We ran r2SCAN+rVV10 on hafnium tin platinum selenide (Hf₂SnPtSe₈) [P2/m, no. 10] and found that its density of states within about 0.4 eV of the Fermi energy is 0.225 states/eV per atom.